optB88-vdW//r2SCAN+rVV10 predicts that the reaction [CH3O]* + Ru(tmm)(CO)3 → [CH3O]Ru(tmm)(CO)2* + CO (Ru(tmm)(CO)3 = tricarbonyl(trimethylenemethane)ruthenium) at a full inhibitor layer of trimethoxy(propyl)silane (bound by Si(nPr)(OMe)3 → SiC5H13O2* + CH3O*; 1.3 per nm²) on bare C54-TiSi2(001) (1.57 nm² cell) (remark: not checked against measurements; a higher saddle may lie on the way; a spectator ligand has slipped on or left its metal; an unconfirmed saddle; the slab has a lower form) has a TS energy relative to separated reactants of 0.21 eV and an E_TS − E_IS, with the adsorbed state as initial state (IS) of 1.10 eV.
rev-vdW-DF2//r2SCAN+rVV10 gives the etch step (*Si)2SiBr2 + HBr(g) → (*Si)SiBr3 + *SiH (HBr breaking the Si-Si back bond; once the site has reacted with 1 Br2) on Si(100)-(2×1):Br with one Br on each dimer atom (1.18 nm² slab cell) (remark: not checked against measurements; includes the strain of a crowded layer; one ligand starts as a bridge to another atom) a binding energy of the reactant on the surface before reaction (negative if bound) of -0.22 eV.
r2SCAN+rVV10 predicts that the reaction Ge-H* + BCl3 → Ge-Cl* + BHCl2 on H-terminated Si0.5Ge0.5(100)-(2×1) (one H per dimer atom) (in-plane cell area 1.22 nm²) (remark: this method missed its lab check on barriers; one random arrangement of the alloy) has an E_TS − E_IS, with the adsorbed state as initial state (IS) of 0.50 eV and a TS energy relative to separated reactants of 0.21 eV.
DLPNO-CCSD(T)/CBS//B3LYP-D4 plus ωB97M-V/SMD solvation with no outer waters and a literature proton hydration energy predicts that the acid dissociation equilibrium C2H3N3 ⇌ H⁺ + C2H2N3⁻ in aqueous solution (ligand, in any protonation state: 1,2,3-triazole) (remark: the same calculation in ωB97M-V/SMD missed its lab check; the method's mean absolute error on like measurements is 3.2 log units) has a pK_a at 25 °C of 12.8.